Calculated properties

According to DFT (PBE), Br2Cu3O4Sr2 (I4/mmm) has a formation energy from the elements of -1.43 eV/atom.
At the r2SCAN meta-GGA level, Co15Mn2Y2 (P63/mmc) shows a largest atom-resolved magnetic moment of 3.44 μ_B, a saturation magnetization of 1.51 T, an abs((N_↑ − N_↓)/(N_↑ + N_↓)) at EF of 62 % and an energy change from FM to the most stable non-FM ordering of 103 meV per magnetic atom.
According to r2SCAN meta-GGA, LuAP (LuAlO3) (Imma) has a net magnetization of 0.00 μ_B/atom.
At the r2SCAN meta-GGA level, IrOsSi2U (P4/nmm) shows a volume of 16.6 Å³/atom.
At the r2SCAN meta-GGA level, Cs2F6NaTi (Fm-3m) shows a largest atom-resolved magnetic moment of 0.70 μ_B, a saturation magnetization of 0.07 T and an energy change from FM to the most stable non-FM ordering of 0.0 meV per magnetic atom.
At the vdW-DF-cx level, Ba2PbI6 (P-3) shows a volume of 39.8 Å³/atom.
According to r2SCAN meta-GGA, Ba2Cd2Rh9Zn6 (R-3m) has a density ρ of 9.25 g/cc, an energy above the convex hull of competing phases of 101 meV per atom, a cohesive energy of the solid of 3.65 eV/atom and a density of states at the Fermi level of 0.69 per eV per atom.
At the DFT (PBE) level, elpasolite AlH6K2Na shows a G-modulus of 21.3 GPa and a tensile modulus of 51 GPa.
At the r²SCAN+rVV10 level, sulvanite-type copper vanadium selenide shows a formation energy from the elements of -0.55 eV/atom.
At the DD-RSH-CAM level, BeLi2O12P4 (P-421c) shows a calculated VBM–CBM gap of 11.05 eV.
According to r²SCAN+rVV10, ordered Cd0.5Zn0.5Cl2 (Imma) has a density ρ of 3.78 g/cc, an energy above the convex hull of competing phases of 19 meV per atom and a cohesive energy of the solid of 2.78 eV/atom.
According to r²SCANh, AgCoF6Li (P42nm) has a largest atom-resolved magnetic moment of 3.11 μ_B, a saturation magnetization of 0.00 T and an energy change from FM to the most stable non-FM ordering of -8 meV per magnetic atom.
According to DFT (PBE), NbNi4Sb (F-43m) has a net magnetization of 0.00 μ_B/atom.
At the HSE06 hybrid DFT level, K3AgO2 (R-3c) shows a calculated Eg^dir of 3.57 eV.
At the the learned potential PET-OMATPES, at its own relaxed structure and not DFT's level, Na2MnSO4F2 (P21/m) shows a V0 (MLIP-relaxed structure) of 12.36 Å³/atom, an E_f (MLIP energies, MLIP-relaxed geometries) of -2.243 eV/atom and an energy relative to competing phases from a machine-learning potential at its own optimized geometries of 21 meV per atom.
According to r2SCAN meta-GGA, Lu2Rh3Sn (P63/mmc) has a volume of 18.3 Å³/atom.